Calculated properties

Task: estimate the PET-OMat-S (machine-learned potential) result for Ni2CuIn in Amm2, #38.
Answer: heat of formation -0.06 eV atom⁻¹